BaGeP2 in I-42d
functional: PBEsol
remark: doubtful
average ε_∞: 11.61
polarization-averaged long-wavelength refractive index: 3.407